Simulation summary

r2SCAN+rVV10 gives Al2TeS2 (I41md) (at 600 K) a median mean free path of heat carriers of 69 nm, a median heat-carrier speed of 2.3 km/s and a median relaxation time of heat-carrying phonons of 27 ps.

r2SCAN+rVV10 predicts that Ag<sub>3</sub>NbSe<sub>4</sub> (P-43m, cubic) (temp. 300 K) has a median mean free path of heat carriers of 44 nm, a median heat-carrier speed of 1.2 km/s and a median relaxation time of heat-carrying phonons of 28 ps.

r²SCAN predicts that K2Na2CeO4 (C2/m) (at 300 K) has a median mean free path of heat carriers of 29 nm, a median heat-carrier speed of 2.9 km/s and a median relaxation time of heat-carrying phonons of 9.0 ps.

r²SCAN predicts that Gd2Mo3O12 (Pba2) (at 300 K) has a median mean free path of heat carriers of 15 nm, a median heat-carrier speed of 2.2 km/s and a median relaxation time of heat-carrying phonons of 6.0 ps.

r²SCAN gives alpha-ZnP<sub>2</sub> (temp. 300 K) a median mean free path of heat carriers of 400 nm, a median heat-carrier speed of 3.2 km/s and a median relaxation time of heat-carrying phonons of 120 ps.

r²SCAN predicts that thortveitite (Sc<sub>2</sub>Si<sub>2</sub>O<sub>7</sub>) (C2/m, monoclinic) (temp. 300 K) has a median mean free path of heat carriers of 45 nm, a median heat-carrier speed of 4.2 km/s and a median relaxation time of heat-carrying phonons of 7.4 ps.

r2SCAN+rVV10 predicts that BaSr<sub>5</sub>Te<sub>6</sub> (C2/m, monoclinic) (temp. 300 K) has a median mean free path of heat carriers of 31 nm, a median heat-carrier speed of 1.7 km/s and a median relaxation time of heat-carrying phonons of 16 ps.

r2SCAN+rVV10 predicts that CuGaTeSe (Cc, monoclinic) (temp. 300 K) has a median mean free path of heat carriers of 140 nm, a median heat-carrier speed of 2.2 km/s and a median relaxation time of heat-carrying phonons of 58 ps.

r²SCAN gives SrYCuS<sub>3</sub> (Pnma, orthorhombic) (temp. 300 K) a median mean free path of heat carriers of 19 nm, a median heat-carrier speed of 2.3 km/s and a median relaxation time of heat-carrying phonons of 8.9 ps.

r2SCAN+rVV10 gives Ag<sub>2</sub>HgSiTe<sub>4</sub> (I-42m, tetragonal) (temp. 300 K) a median mean free path of heat carriers of 10 nm, a median heat-carrier speed of 1.1 km/s and a median relaxation time of heat-carrying phonons of 7.8 ps.

r2SCAN+rVV10 gives La<sub>2</sub>ZnS<sub>4</sub> (Pnma, orthorhombic) (temp. 600 K) a median mean free path of heat carriers of 24 nm, a median heat-carrier speed of 1.9 km/s and a median relaxation time of heat-carrying phonons of 9.7 ps.

r²SCAN predicts that olivine-type Mg<sub>2</sub>SiSe<sub>4</sub> (temp. 600 K) has a median mean free path of heat carriers of 14 nm, a median heat-carrier speed of 2.3 km/s and a median relaxation time of heat-carrying phonons of 5.2 ps.

r²SCAN predicts that LiGe<sub>2</sub>N<sub>3</sub> (Cmc2<sub>1</sub>, orthorhombic) (temp. 300 K) has a median mean free path of heat carriers of 210 nm, a median heat-carrier speed of 3.9 km/s and a median relaxation time of heat-carrying phonons of 48 ps.

r2SCAN+U gives neodymium orthoferrite (NdFeO<sub>3</sub>) (temp. 600 K) a median mean free path of heat carriers of 22 nm, a median heat-carrier speed of 3.0 km/s and a median relaxation time of heat-carrying phonons of 7.1 ps.

r²SCAN gives BaMn<sub>2</sub>AsP (I4mm, tetragonal) (temp. 300 K) a median mean free path of heat carriers of 20 nm, a median heat-carrier speed of 1.9 km/s and a median relaxation time of heat-carrying phonons of 11 ps.

r2SCAN+rVV10 gives ZnSnSbAs (I212121) (at 600 K) a median mean free path of heat carriers of 83 nm, a median heat-carrier speed of 2.1 km/s and a median relaxation time of heat-carrying phonons of 37 ps.

r²SCAN gives YPdAs (Pnma) (at 600 K) a median mean free path of heat carriers of 12 nm, a median heat-carrier speed of 2.3 km/s and a median relaxation time of heat-carrying phonons of 4.7 ps.

r2SCAN+rVV10 gives Cs<sub>2</sub>CeBr<sub>4</sub>Cl<sub>2</sub> (C2/m, monoclinic) (temp. 300 K) a median mean free path of heat carriers of 3.4 nm, a median heat-carrier speed of 1.2 km/s and a median relaxation time of heat-carrying phonons of 2.6 ps.

r²SCAN predicts that Mn5GaSe8 (F-43m) (at 300 K) has a median mean free path of heat carriers of 53 nm, a median heat-carrier speed of 2.1 km/s and a median relaxation time of heat-carrying phonons of 19 ps.

r2SCAN+rVV10 predicts that hexagonal cesium magnesium tribromide (P6_3/mmc, #194) (at 300 K) has a median mean free path of heat carriers of 5.3 nm, a median heat-carrier speed of 2.0 km/s and a median relaxation time of heat-carrying phonons of 2.3 ps.

r2SCAN+rVV10 gives MgInAlSe<sub>4</sub> (I-4, tetragonal) (temp. 600 K) a median mean free path of heat carriers of 45 nm, a median heat-carrier speed of 2.0 km/s and a median relaxation time of heat-carrying phonons of 19 ps.

r²SCAN gives SrLaON (Pmma) (at 300 K) a median mean free path of heat carriers of 72 nm, a median heat-carrier speed of 2.7 km/s and a median relaxation time of heat-carrying phonons of 24 ps.

r²SCAN predicts that Na<sub>2</sub>Cu<sub>2</sub>Si<sub>4</sub>O<sub>11</sub> (P-1, triclinic) (temp. 300 K) has a median mean free path of heat carriers of 8.9 nm, a median heat-carrier speed of 3.0 km/s and a median relaxation time of heat-carrying phonons of 2.8 ps.

r²SCAN gives SrMnAsF (P4/nmm, tetragonal) (temp. 300 K) a median mean free path of heat carriers of 26 nm, a median heat-carrier speed of 2.4 km/s and a median relaxation time of heat-carrying phonons of 9.9 ps.